DFT results

Ti2Cd (space group I4/mmm), r2SCAN structure; LAK + Boltzmann transport with a constant mean free path (remark: the same calculation in r2SCAN missed its lab check); apparent carrier density from the size of the mean Hall coefficient at 295 K: 1.66 ×10²² cm⁻³; Hall mobility at 295 K per nm of mean free path: 1.77 cm²/(V s)
In$_{4}$Rh$_{2}$Zr$_{5}$ (space group #55), after r2SCAN structural relaxation, unit cell with c < a < b; PBEsol + Boltzmann transport with a constant mean free path (remark: the same calculation in r2SCAN missed its lab check; so anisotropic that a polycrystal's value can lie far from the mean); apparent carrier density from the size of the mean Hall coefficient at 295 K: 0.278 ×10²² cm⁻³; Hall mobility at 295 K per nm of mean free path: 6.48 cm²/(V s)
PtCaGe (space group #62), r2SCAN-optimized geometry with lattice parameters b < a < c; r2SCAN + Boltzmann transport with a constant mean free path (remark: this method missed its lab check; the bands' parts of the mean Hall coefficient nearly cancel, so unequal scattering could change even its sign); apparent carrier density from the size of the mean Hall coefficient at 295 K: 13.8 ×10²² cm⁻³; Hall mobility at 295 K per nm of mean free path: 0.260 cm²/(V s)
Ru$_{3}$YB$_{2}$ (space group #191), r²SCAN geometry; HSE06 + Boltzmann transport with a constant mean free path (remark: the same calculation in r2SCAN missed its lab check); apparent carrier density from the size of the mean Hall coefficient at 295 K: 4.72 ×10²² cm⁻³; Hall mobility at 295 K per nm of mean free path: 1.26 cm²/(V s)